Simulation summary

Ge1 Si3 Ti4 (P2/m) by WC → E_form -0.58 eV/atom
Al2 In1 N1 P2 (P3m1) by DFT (LDA) (remark: doubtful: it includes the strain energy of another functional's geometry) → E_form -0.45 eV/atom
Al1 Ir2 Mn1 (P4/mmm) by vdW-DF2 (remark: doubtful: it includes the strain energy of another functional's geometry) → E_form -0.58 eV/atom
Cl6 Ga1 Sc1 (C2) by PET-MAD-S 1.6+D3(BJ) (machine-learned potential) → E_form -1.94 eV/atom
MgCd3SeTe3 (P3m1) by DFT (PBEsol) → E_form -0.52 eV/atom
Br1 F6 Li1 (R-3m) by hybrid DFT (HSE06) → E_form -1.30 eV/atom
Co2 Fe2 Nb9 Si1 (I4/mcm) by DFT (PBE) → E_form -0.20 eV/atom
Cd1 Ga1 Pt4 Y2 (P-3m1) by DFT (r2SCAN) → E_form -1.03 eV/atom
Ac1 Cl1 Fe1 O6 (P312) by hybrid DFT (HSE06) (remark: doubtful: it includes the strain energy of another functional's geometry) → E_form -0.92 eV/atom
Nb1 Sb1 Ti1 (Pnma) by PET-OMat-S (machine-learned potential) → E_form -0.32 eV/atom
Al3 Co1 Ir1 Ni1 Zr3 (P-62c) by r2SCAN+rVV10 (remark: doubtful: it includes the strain energy of another functional's geometry) → E_form -0.75 eV/atom
As4 Co1 Fe4 (I4/m) by DFT (r2SCAN) (remark: doubtful: a missing or small moment may come from starting with too little spin, or none) → E_form 0.10 eV/atom
Ti2RuFeO6 (Cm) by BLYP (remark: doubtful: it includes the strain energy of another functional's geometry) → E_form -2.15 eV/atom
F2 Fe1 Mo1 O3 (Cmcm) by PBE+U → E_form -2.26 eV/atom
La1 Lu1 P2 (R-3m) by MACE-MPA-0 (machine-learned potential) → E_form -1.57 eV/atom
Br2 La2 Si1 (R-3m) by r2SCAN+D3(BJ) → E_form -1.75 eV/atom
LaAg2Pb2 (I4/mmm) by SCAN+rVV10 → E_form -0.36 eV/atom
Ag3AuSb4Te4 (P-1), P-1 order with 50% unlike pairs by mBEEF (remark: doubtful: it includes the strain energy of another functional's geometry) → E_form -0.05 eV/atom
Ge3 La4 Si1 Zn4 (C2) by hybrid DFT (HSE06) → E_form -0.73 eV/atom
Ba2 O5 Sc2 (C2/m) by DFT (PBEsol) → E_form -3.22 eV/atom
YPdSb2 (P4/nmm) by DFT (PBEsol) → E_form -0.85 eV/atom
Cd1 Cu2 S3 Se1 Sn1 (Cc) by PET-OMAD-S (machine-learned potential) → E_form -0.34 eV/atom
Ba2Ca2PBiS (I4mm) by DFT (r2SCAN) → E_form -1.49 eV/atom
YRu3AlP (P-6m2) by RPA@r2SCAN (remark: doubtful: it includes the strain energy of another functional's geometry) → E_form -0.53 eV/atom
Ga5 In1 Ni4 (Cm) by DFT (PBEsol) → E_form -0.40 eV/atom
Fe1 Ta2 Zn1 (P4/mmm) by hybrid DFT (HSE06) (remark: doubtful: it includes the strain energy of another functional's geometry) → E_form 0.32 eV/atom
Al2 Ni5 U1 (I4/mmm) by DFT (PBEsol) → E_form -0.35 eV/atom
tetragonal AgGaS2 by DFT (PBEsol) → E_form -0.52 eV/atom; vs observed: formation enthalpy -302.8 kJ/mol (298 K, EMF)
C14N2H6SeO (P1) by r2SCAN+D3(BJ) → E_form -0.02 eV/atom
Ga1 Ge2 Sc1 Te5 (P3m1) by rev-vdW-DF2 → E_form -0.42 eV/atom
Ge4 Li3 Ni8 Zn1 (I4/mmm) by hybrid DFT (HSE06) → E_form -0.21 eV/atom
WCr2PtN (P4/mmm) by DFT (r2SCAN) → E_form -0.34 eV/atom